Calculated properties

Sc3Sn (Pm-3m), (111) surface, 10.3 Å film by r2SCAN → computed bandgap 0.00 eV
Co2Cu3Al2 (C2/m) by MGGAC → computed bandgap 0.00 eV